DFT results

crystal; space group; method; result
Hf1 N4 Sr1 Zr2; R3m, no. 160; DFT-r2SCAN; "permittivity at 633 nm (ε1) -5.0; permittivity at 633 nm (ε2) 2.5"
Br6 Ho1 Na3; R3, no. 146; r2SCAN+rVV10; energy of formation -1.9 eV per atom
Na1 Pu1 S2; R-3m, no. 166; DFT-r2SCAN; magnetisation 0.61 T
Hf1 O6 Sc1 Ta1; P42nm, no. 102; DFT-r2SCAN; "gap slope with pressure 16.5 meV/GPa; theoretical gap slope with log volume -3.57 eV; theoretical least direct gap slope with log volume -2.37 eV; hydrostatic bulk modulus 216 GPa"
Ni5Pd; Pmmn; DFT-r2SCAN; site moments (Pd) 0.27 μB
Mn3 P4 Rh3 Sc1; P-6m2, no. 187; DFT-r2SCAN; theoretical band gap 0.0 eV
LaYO3; P21/m; DFT-r2SCAN; mean electron mass 0.67 electron masses
C40 VSi2; -; DFT-r2SCAN; "mean Bader charge (V) 0.89 e; mean Bader charge (Si) -0.44 e"
Ag1 B1 S2; C2/c, no. 15; r2SCAN+rVV10; "elastic constant (C11) 156 GPa; elastic constant (C12) 38.9 GPa; elastic constant (C13) 60.5 GPa; elastic constant (C22) 33.3 GPa; elastic constant (C23) 10.0 GPa; elastic constant (C33) 81.3 GPa"
Fe1 Mn3 O8; P63mc, no. 186; DFT-HSE06; theoretical band gap 1.6 eV
Ag1 Pt1 Sc1; Cmcm, no. 63; DFT-r2SCAN; "interband ε2 (0.5 eV) 29; interband ε2 (0.75 eV) 27; interband ε2 (1 eV) 26; interband ε2 (1.25 eV) 22; interband ε2 (1.5 eV) 21; interband ε2 (2 eV) 16"
Br6 Cs2 Na1 Zr1; Fm-3m, no. 225; r2SCAN+rVV10; "quadrupole coupling size (Na) 0.182 MHz; highest NQR line (Na) 0.091 MHz; field gradient Vzz (Zr) 11.2 ×10²¹ V/m²; field gradient's asymmetry (Zr) 0.18; quadrupole coupling size (Zr) 47.6 MHz; highest NQR line (Zr) 14.2 MHz"